Calculated properties

* isolated Nb atom adsorbed at the B-type ledge of Pd(111) (triangular microfacet geometry): transition-state theory on r²SCAN+rVV10 with PBEsol's prefactor (remark: this method missed its lab check on barriers; the adatom is metastable, as it's lower once it enters or rearranges the surface; the slab's magnetism may be an artefact; the prefactor is assumed, and may be tenfold off) step-down rate per path via exchange with a step-edge atom at 25 °C 3.4e+10 s⁻¹, step-down rate per path via exchange with a step-edge atom at 100 °C 8.8e+10 s⁻¹
* isolated Nb atom adsorbed at the B-type ledge of Pt(111) (triangular microfacet geometry): transition-state theory on r²SCAN+rVV10 with PBEsol's prefactor (remark: this method missed its lab check on barriers; the adatom is metastable, as it's lower once it enters or rearranges the surface; the slab's magnetism may be an artefact; the prefactor is assumed, and may be tenfold off; only a scale, as the barrier is under 3 kT) step-down rate per path via exchange with a step-edge atom at 100 °C 2.9e+11 s⁻¹, step-down rate per path via exchange with a step-edge atom at 250 °C 6.3e+11 s⁻¹, step-down rate per path via exchange with a step-edge atom at 400 °C 9.5e+11 s⁻¹